amorphous SiO2 surface with a free OH density of 1.4 nm⁻², one impact of a neutral 15 eV Ar atom, incident along the normal, aimed at a point 0.1 Å from the highest Si atom, on a line that passes 1.28 Å from O at the top and 1.96 Å from H 0.1 Å above the top, slab at 0 K, depths below the host's highest atom, negative above it / r2SCAN molecular dynamics (remark: one trajectory, not a mean; a learned potential made the glass) / total kinetic energy of the slab atoms after 1.3 fs: 0.00 eV / total kinetic energy of the slab atoms after 8.8 fs: 0.00 eV / total kinetic energy of the slab atoms after 16.3 fs: 0.06 eV / total kinetic energy of the slab atoms after 25.3 fs: 1.57 eV / total kinetic energy of the slab atoms after 35.8 fs: 5.15 eV / total kinetic energy of the slab atoms after 40.3 fs: 6.08 eV